Computed values

bare Co(0001) surface versus a methylated amorphous SiO2 surface used to model SiOCH, with 2.8 Si-CH3 and 1.4 OH per nm², initial uptake of bis(ethylcyclopentadienyl)ruthenium after the inhibitor butanal (100 Pa; a layer with a one-molecule gap in each cell wherever it stays), precursor at 10 Pa / transition-state theory on optB88-vdW//r2SCAN+rVV10 (no better than guessing on published processes) (remark: r2SCAN+rVV10 missed its lab check on sticking probabilities; first steps on ideal surfaces, not a film's selectivity; one patch of a glass that a learned potential made; the limits are for a further step that takes 1 s or no time; the slab may have a lower form; this approach missed its lab check on selectivity; uptake on Co(0001) is rough; uptake on SiOCH may be too high) / lower bound on the uptake rate on Co(0001) relative to that on SiOCH at 150 °C, as log10: -1.6 / upper limit of log10 of the uptake rate on Co(0001) over that on SiOCH at 150 °C: 2.1